According to HSE06, Cd2PbSTe2 (space group P3m1) (on the lattice of Cd2HgSTe2) has a calculated E_g of 1.36 eV.
According to HSE06, Zr4AgIn (space group P2/m) has a calculated E_g of 0.00 eV.
At the GGA-PBEsol level, InGa4Al2As7 (space group R3m) (on the lattice of InGa4Al2P7) shows a calculated E_g of 0.74 eV.
According to rMS-RPBEl, BaSrAlGa3O8 (space group P3) has a calculated E_g of 3.52 eV.
According to optB88-vdW, In4SbBi3 (space group P-43m) has a calculated E_g of 0.00 eV.
According to HSE06, V4Cr (space group R-3m) (+0.75% shear strain between [11-20] and [0001]) has a calculated E_g of 0.00 eV.
According to AM05, CdHg3ZnS5 (space group R3m) (at 2 GPa) (remark: doubtful: the gap is so narrow that the bands may be crossed or inverted) has a calculated E_g of 0.08 eV.
According to r²SCAN, LiSrP (space group P-6m2) (+2.4% biaxial strain in the (11-20) plane) has a calculated E_g of 1.01 eV.
At the PBEsol+DMFT level, NbW4 (space group I4/mmm) shows a calculated E_g of 0.00 eV.
According to DSH, Ac4N2Se3 (space group C2/m) has a calculated E_g of 2.32 eV.
According to vdW-DF2, CdHOBr (space group P63mc) (+3% biaxial strain in the (0001) plane) has a calculated E_g of 1.20 eV.
At the SCAN0 level, Al2SbBi (space group P-4m2) shows a calculated E_g of 1.83 eV.
At the HSE06 level, Zn2GeSiSbP3 (space group P1) shows a calculated E_g of 1.48 eV.
According to LDA, Sc2Se3 (space group P-3m1) has a calculated E_g of 1.02 eV. In experiments on Sc2Se3 (Fddd), the band gap is 2.13 eV.
According to HSE06+D3(BJ), AuSeO3 (space group P-1) has a calculated E_g of 0.99 eV.
According to HSE06, LiZnPO4 (space group I-4) (-0.5% uniaxial strain along [100]) has a calculated E_g of 6.24 eV.